First-principles data

Crystal  Space group  Case  Functional  Remark  Result
gas-phase dissociative electron attachment e⁻ + WO2Me → WO2 + CH3⁻  -  -  CCSD(T)//ωB97X-D3(BJ)  not checked against measurements; some of this molecule's thresholds have a large triples correction  thermochemical onset at 0 K 3.22 eV
amorphous HfO2/amorphous In3GaZn2O8 heterostructure  -  O atom (bonded to 1 H at 0.97 Å, 2 Hf at 2.17 to 2.27 Å and 1 Zn at 2.22 Å; bonded to the added H; 1.2 Å into the amorphous HfO2 from the interface) at an O vacancy with added H (charge +1; 0.4 Å into the amorphous HfO2 from the interface) in a stack  HSE06 ΔSCF  atoms' shifts narrowly missed their lab check; one small model of the interface; atoms move off their sites; the passivant doesn't stay bonded at the defect  O 1s BE shift vs. the same atom without the defect 2.24 eV
aluminum nitride  P6_3mc  Sb substituting for N at an IDB*-type inversion domain boundary on (10-10), q = 0  HSE06 on r²SCAN geometries  not checked against measurements  segregation energy at the site closest to the fault plane (negative = bound) 0.208 eV; E_seg at the most stable site near the fault, negative for binding -0.057 eV
4H-silicon carbide  P6_3mc  Y-for-Si substitution, polytype 4H, defect charge -1, Si position with 4-fold C coordination at 1.88-1.89 Å  r²SCAN  such values missed their lab check  mean C 1s BE shift vs. defect-free bulk in the initial-state approximation (3 atoms 2.2 Å from the defect centre, lower-valued of 2 groups at this distance) -1.49 eV; C 1s BE shift vs. defect-free bulk in the initial-state approximation (single atom 2.2 Å from the defect centre, higher-valued of 2 environments at this distance) -1.41 eV; ΔEB(C 1s) w.r.t. perfect bulk (initial-state approx., 1 atom, 3.0 Å from defect center) -0.04 eV